DFT results

Zr₂Gd₂O₇ pyrochlore, N substitutional on O (next to 4 Gd), 1 in 28 by HSE06 hybrid DFT (remark: doubtful) -> calculated largest gap near E_F 3.186 eV, calculated gap between the highest occupied and lowest unoccupied levels 0.000 eV, net spin magnetisation per cell 55 μB, largest local magnetic moment (spin contribution) 6.843 μB
Sn₂HgMgP₄ in I4̄, In substitutional on Sn (site 2 of 2), 1 in 8 by HSE06 hybrid DFT -> calculated largest gap near E_F 1.269 eV, calculated gap between the highest occupied and lowest unoccupied levels 0.000 eV